{"compound": "Mg at the Σ13 (431)[-111] symmetric tilt grain boundary in bcc Mo", "system": "substituting for Mo 2.3 Å from the boundary plane, one solute atom per 1.01 nm²", "method": "r2SCAN", "remark": "this method missed its lab check", "solute segregation energy, referenced to a substitutional site in bulk Mo (negative values favour segregation) [eV]": 0.05}